With r2SCAN, we obtain for an As substitutional on Te (site 2 of 2) in zirconium ditelluride [P6₃mc] (site fraction 1/16) (remark: doubtful: it includes the strain energy of another functional's geometry) an energy of substitution of 0.91 eV.

Calculations on an In substitutional on Ti (site 1 of 2) in SnTi₂NbS₈ [C2] (site fraction 1/8) with LDA (remark: doubtful: it includes the strain energy of another functional's geometry) yield an energy of substitution of 3.09 eV.